Computed values

Task: estimate the r2SCAN+rVV10 result for a short-circuited TaN(111)/Hf0.5Zr0.5O2(001)/TaN(111) capacitor with Ta-terminated electrodes and monoclinic P21/c Hf0.5Zr0.5O2 (8 cation planes thick, ordered alloy, clamped to the polar phase's lattice, twofold axis a along the polar phase's long axis, rock-salt TaN strained to fit the film, abrupt single-domain model, at the wider of its two interfaces) (remark: not checked against measurements; the film reconstructed here).
Answer: number of contacts per unit area between film Zr and electrode Ta atoms 13.9 per nm², closest Zr(film)···Ta(electrode) contact 2.90 angstrom and ⟨d⟩ of Zr(film)–Ta(electrode) contacts 3.40 angstrom